DFT results

At the PBE0-D3(BJ)//ωB97X-D3(BJ) level, the reactant complex (RC) for the ligand-exchange reaction Al(CH₃)₂Cl + BH₃ → AlH(CH₃)Cl + BH₂CH₃ in the gas phase (multiplicity = 1) (remark: not checked against measurements) shows an enthalpy minus the summed enthalpies of the isolated reactants, all at 298 K of -96.2 kJ/mol.
According to RPBE on PBEsol geometries, Zr on Mo's site at the ⟨100⟩ edge dislocation in Mo [Im-3m] (Burgers vector ⟨100⟩, line along ⟨011⟩, glide plane (011), one defect per 8.9 Å of line) (remark: the same calculation in r2SCAN missed its lab check in other metals) has a binding energy to the dislocation (positive = attractive) of 1.13 eV.
According to LC-ωPBE-D3(BJ)/SMD//B3LYP-D4, aqueous-phase Si–O bond scission by F⁻ in the Si(OH)₃-OGe(OH)₃ model cluster for the oxide of SiGe (3 extra explicit H2O, [etchant] = 1 M, associative pathway) (remark: this method missed its lab check) has a Gibbs free energy of association of the separated reactants into the reactant complex at 25 °C of 9.5 kJ/mol, an activation free energy from the separated reactants to the first transition state (Si–F bond formation) at 25 °C of 41.9 kJ/mol, a free energy ΔG of the reaction intermediate referenced to infinitely separated reactants (adduct, 25 °C) of 19.9 kJ/mol, a Gibbs energy at 25 °C of the second transition state, where the silicon–oxygen bond breaks, referenced to infinitely separated reactants of 62.7 kJ/mol and a Gibbs free energy change from the separated reactants to the product complex at 25 °C of 31.1 kJ/mol.
According to r²SCAN-D4//ωB97X-D3(BJ), the gas-phase dissociative ionization e⁻ + NbH2 → NbH⁺ + H + 2 e⁻ (remark: not checked against measurements) has an Eth (thermochemical, 0 K) of 9.88 eV.
According to ωB97X-D3(BJ), the gas-phase abstraction InF3 + H → InF2 + HF has a 298 K reaction entropy at 1 bar of 41.2 J/(mol K) and a reaction zero-point energy change ΔE_ZPE of 18.4 kJ/mol.
According to r²SCAN+rVV10, a C atom (in C4H10Al; bonded to 2 H, C and Al; C-C 1.53 Å, C-Al 2.01 Å) of the adsorbed product of the step O-H* + AlEt3 → O-AlEt2* + C2H6 on HfO₂(1̄11) (monoclinic, hydroxylated, 2.3 terminal OH nm⁻² + 2.3 bridging OH nm⁻²) (coverage 0.76 × 10¹⁴ cm⁻²) (remark: the product may have lower forms) has a min. C-H bond distance of 1.10 angstrom, a longest C–H bond of 1.11 angstrom and a height z (z = 0 at the top heavy atom of the adsorbate-free surface) of 1.3 angstrom.
At the PBE0-D3(BJ)//ωB97X-D3(BJ) level, the vapor-phase oxidative addition (OA) step Co(CO)₂(NO) + CH₃OH → CoH(CH₃O)(CO)₂(NO) (remark: the same calculation in ωB97M-V missed its lab check on transition metals' reaction enthalpies; spin-contaminated; a species has a lower, rearranged form; the path may end in a higher isomer of the product) shows an enthalpy of reaction at 298 K of 93.9 kJ/mol.
According to DFT (r2SCAN), an O atom (bonded to 2 Ga and 1 Zn at 1.82 to 1.98 Å) in amorphous InGaZnO4 of low density (5.24 g/cm³) (defect-free, quenched sample 3) (remark: such values missed their lab check; a learned potential made the glass) has a C_Q(¹⁷O) of 4.69 MHz and an asymmetry ηQ of the quadrupole coupling tensor of 0.61.
At the DFT (LDA) level, a (111) SrTiO₃/SrSnO₃ perovskite SL (layers 1 and 1 cation planes thick, unstressed P21/c cell, pseudo-cubic axes ordered a ≤ b ≤ c, one domain at 0 K, strain held fixed) (remark: the same calculation in r2SCAN+rVV10 missed its lab check; omits the quantum motion that keeps real SrTiO3 non-polar) shows an isotropic average of the static dielectric tensor of 28.3, an out-of-plane static dielectric constant of 26.6, a zero-frequency relative permittivity along a of 28.1, a b-axis static k value of 28.3 and a static dielectric tensor component εcc of 28.3.
At the DFT (PBEsol) level, erbium at the silicon position (ErSi) in 3C-silicon carbide (charge state -1) (remark: from a small supercell, whose images affect the defect strongly) shows a direction-independent on-site spring constant k of erbium of 22.8 eV/Å².
At the DFT (r2SCAN) level, wurtzite AlN containing 16.7 at.% indium relative to total cations ((0001) film under -3% biaxial strain, one quasirandom Al₄₀In₈N₄₈ supercell, lowest of the unconstrained polarization-reversal paths found, 48 f.u. reversed) (remark: not checked against measurements) shows a switching barrier Eb of 103.5 meV per formula unit.
According to DFT (r2SCAN), B on Si's site next to Ge on Si's site in β-Si3N4 [P63/m] (charge -1) has a Si Bader charge (mean of 2 atoms, 3.2 Å from defect centre) of 3.10 e, a Si Bader charge (mean of 2 atoms, 3.3 Å from defect centre) of 3.11 e, a net atomic charge from Bader analysis for one N atom 3.6 Å from the center of the defect of -2.34 e and a Si Bader charge (mean of 2 atoms, 4.2 Å from defect centre) of 3.10 e.
According to hybrid DFT (HSE06), W vacancy in freestanding monolayer 2H-WSe₂ (remark: not checked against measurements) has a zero-charge defect formation energy, bcc tungsten metal reservoir of 6.10 eV, a neutral defect formation energy (W-rich) of 6.10 eV and a neutral defect formation energy (Se-rich) of 4.15 eV.
At the r²SCAN + T-matrix and Boltzmann transport level, gadolinium at the aluminum position (GdAl) in aluminum nitride (neutral charge state, defect density 1×10²⁰ cm⁻³) (remark: this method missed its lab check) shows an average inverse phonon lifetime due to defects at 2 THz of 12 ns⁻¹, an average inverse phonon lifetime due to defects at 3 THz of 770 ns⁻¹, an average inverse phonon lifetime due to defects at 4 THz of 170 ns⁻¹, an average inverse phonon lifetime due to defects at 6 THz of 83 ns⁻¹, an average inverse phonon lifetime due to defects at 8 THz of 97 ns⁻¹ and an average inverse phonon lifetime due to defects at 12 THz of 86 ns⁻¹.
According to DLPNO-CCSD(T)/CBS//B3LYP-D4 plus ωB97M-V/SMD solvation, Si-Si bond cleavage in SiH₂(OH)-SiH₂OH (a cluster model of silicon) by HF in aqueous solution (3 extra explicit H2O, [etchant] = 1 M, associative pathway) (remark: this method missed its lab check) has a Gibbs free energy barrier at 25 °C (largest rise from the reactants or any preceding minimum) of 73.8 kJ/mol and a decadic logarithm of the Eyring–Polanyi rate per bond in s⁻¹ at 25 °C with etchant at 1 mol dm⁻³ of -0.1.
According to ωB97M-V//PBE0-D3(BJ), the gas-phase reaction OsO3 → OsO2 + O (remark: not checked against measurements) has a bond-breaking enthalpy at 298 K of 575.4 kJ/mol, a ΔrG (298 K, 1 bar) of 529 kJ/mol, a ΔrG (500 K, 1 bar) of 497 kJ/mol and a ΔrG (700 K, 1 bar) of 466 kJ/mol.
At the DFT (r2SCAN) level, polar orthorhombic ZrO₂ with Ge substituting for 6.25% of the cations (uniform switching with polar-spacer interchange, (111) film, ε_biax = -1%, one quasirandom Zr₃₀Ge₂O₆₄ cell) (remark: the same calculation in r2SCAN+rVV10 missed its lab check; real films switch at far lower fields) shows an intrinsic Ec from the steepest slope of the path (forward) of 5.1 MV/cm and a theoretical intrinsic coercivity from the steepest slope of the polarization-reversal path, backward of 5.1 MV/cm.
At the PBE0-D3(BJ)//ωB97X-D3(BJ) level, the gas-phase ion-pair formation e⁻ + Ta(NEt2)2 → Ta(NEt2)⁻ + NEt2⁺ (rearranged) + e⁻ (remark: not checked against measurements) shows an Eth (thermochemical, 0 K) of 8.79 eV.
According to transition-state theory on optB88-vdW//r²SCAN+rVV10, the reaction Ru(EtCp)(dmpd) → Ru(dmpd)* + EtCp* (Ru(EtCp)(dmpd) = (2,4-dimethylpentadienyl)(ethylcyclopentadienyl)ruthenium) on clean (110) surface of tungsten (10 Pa gas pressure, 1.13 nm² cell) (remark: r2SCAN+rVV10 missed its lab check on sticking probabilities; a higher saddle may lie on the way; crowded by its periodic images; the adsorbed molecule has a nearly broken bond; the saddle may be that of another motion) has a log10 of the site-normalised net rate (s⁻¹) at 150 °C, parallel reactions not considered of 3.1, a log10 of the site-normalised net rate (s⁻¹) at 250 °C, parallel reactions not considered of 4.1, a log10 of the site-normalised net rate (s⁻¹) at 350 °C, parallel reactions not considered of 4.1 and a log10 of the site-normalised net rate (s⁻¹) at 450 °C, parallel reactions not considered of 4.0.
At the HSE06 on r²SCAN+rVV10 geometries level, B3 (zinc blende) Al₀.₆₇Sc₀.₃₃N containing 18.8 at.% substitutional Mg (cation-site basis) and 6.25% compensating V_N (N-site basis) (zero pressure, one Al₂₃Sc₁₆Mg₉N₄₅ SQS) (remark: not checked against measurements) shows a ΔE vs. wurtzite (B4) of 142.0 meV per formula unit.
According to r²SCAN+rVV10, wurtzite GaN with B on 8.33% of the cation sites ((0001) film at +2% biaxial strain, one quasi-random Ga44B4N48 cell) (remark: not checked against measurements) has a unit-cell parameter a of 3.188 angstrom and a unit-cell dimension along the c axis of 5.044 angstrom.
According to rev-vdW-DF2, an adsorbed layer of CH₃ on Si-terminated NiSi₂(111) (in-plane cell area 1.15 nm²) (remark: not checked against measurements) has a ΔE_ads per adsorbate (mean, 0.9 nm^-2, negative = exothermic) of -2.70 eV, a ΔE_ads per adsorbate (mean, 3.5 nm^-2, negative = exothermic) of -2.63 eV, a ΔE_ads per adsorbate (mean, 5.2 nm^-2, negative = exothermic) of -2.58 eV and a ΔE_ads per adsorbate (mean, 7.8 nm^-2, negative = exothermic) of -2.54 eV.
According to ωB97M-V//ωB97X-D3(BJ), the gas-phase reaction e + SnHCl₂ → SnHCl⁺ + Cl + 2e with rearrangement of the fragment ion (remark: not checked against measurements) has an Eth (thermochemical, 0 K) of 10.94 eV.
According to detailed balance with unit sticking on r²SCAN+rVV10//rev-vdW-DF2, the chd ligand (1,3-cyclohexadiene) bound to the Ru(0001) surface (chd: 1,3-cyclohexadiene) (remark: the same calculation in rev-vdW-DF2 missed its lab check on binding energies) has a log10 of the rate constant for desorption in s⁻¹ at 200 °C of -12.8, a log10 of the rate constant for desorption in s⁻¹ at 300 °C of -7.4 and a log10 of the rate constant for desorption in s⁻¹ at 400 °C of -3.7.